DFT results

When sodium orthosilicate (P-1) is calculated with r2SCANh, the computed band gap is 4.85 eV. We ran HSE06 hybrid DFT on Ge4As2Te7 (R-3m) and found that its computed band gap is 0.32 eV. We ran HSE06 hybrid DFT on KLiGd2Mo4O16 (C2/c) and found that its computed band gap is 4.72 eV. When Ba2ZnSe3 (Pnma) is calculated with HSE06 hybrid DFT, the computed band gap is 2.66 eV. We ran r2SCAN meta-GGA on BaAg2SnS4 (I222) and found that its computed band gap is 0.82 eV. When it is measured, the band gap is 1.88 eV (orthorhombic, single crystal). We ran HSE06 with spin-orbit coupling on Ba5Bi5O13 (C2) and found that its computed band gap is 0.91 eV. We ran HSE06 hybrid DFT on AgMg2GaSe4 (Pmn21) and found that its computed band gap is 2.55 eV. When Pd4CdSi2 (P42/mnm) is calculated with r2SCAN meta-GGA, the computed band gap is 0.00 eV. When perovskite praseodymium gallate is calculated with HSE06 hybrid DFT (remark: 4f levels left out), the computed band gap is 5.52 eV. When magnesium nitride chloride (R-3m) is calculated with r2SCAN+rVV10, the computed band gap is 3.14 eV. We ran HSE06 hybrid DFT on ZnIn2SnP4 (I-42m) and found that its computed band gap is 1.46 eV. We ran DFT (PBEsol) on Mn4Si7 (P-4c2) and found that its computed band gap is 0.79 eV. In the lab, it shows a band gap of 0.6 eV (from intrinsic conduction above 500 C, compositions MnSi1.73 to MnSi1.75).